Simulation summary

Crystal	Functional	Remark	Energy of the substitutional Zn above the most stable state of Zn there [eV]	Energy of the pair of substitutional Zn and a vacancy on Cu sites above the most stable state of Zn there [eV]	Energy of the Zn interstitial or interstitialcy above the most stable state of Zn there [eV]
Zn diffusion along the Σ11 (113)[1-10] symmetric tilt grain boundary in fcc Cu	DFT (PBEsol)	the same calculation in r2SCAN missed its lab check	0.00	0.99	2.10